When K2AgCl4 in P4/mmm is calculated with r2SCAN+rVV10, the energy above hull is 33 meV/atom, the cohesive energy is 3.03 eV/atom and the density is 2.68 g/cm³.

When Mo3S3Br in R-3 is calculated with r²SCAN, the states at the Fermi level per eV per atom of its element (Mo 4d) is 0.99, the states at the Fermi level per eV per atom of its element (S 3p) is 0.41 and the states at the Fermi level per eV per atom of its element (Br 4p) is 0.067.

When PrAgAl2 in R-3m is calculated with r²SCAN (remark: metallic, and in good metals electrons carry most of the heat), the bulk over shear modulus is 1.95, the longitudinal sound speed is 4.80 km/s, the transverse sound speed is 2.65 km/s, the mean sound speed is 2.95 km/s, the Debye temperature is 320 K and the minimum lattice thermal conductivity is 0.74 W/(m K).

When Y3Ir2Cu2Si4 in Immm is calculated with r²SCAN, the states at Fermi level with spin-orbit coupling is 0.48 per eV per atom and the cohesive energy with spin-orbit coupling is 5.60 eV/atom.

We ran r2SCAN+rVV10 shifted to the HSE06 gap on AgAl5Te8 in F-43m and found that its direct absorption at 589 nm is 8.1 per μm and its efficiency of an ideal solar cell 0.5 μm thick by direct absorption is 15.9 %.

When Dy2Ru2O7 in Fd-3m is calculated with r²SCAN, the distance to the next valence band of its spin is 0.00 eV.

We ran r2SCAN+rVV10 on Cs3LaCl6 in C2/c and found that its band centre from the valence band top (filled shells, Cl 3p) is -0.82 eV.

When MnInPuCl6 in P-31c is calculated with r2SCAN+U, the electrons per atom (filled shells, Pu 5f) is 5.2, the band centre from the valence band top (filled shells, Pu 5f) is -0.55 eV, the electrons per atom (filled shells, Cl 3p) is 5.5 and the band centre from the valence band top (filled shells, Cl 3p) is -2.84 eV.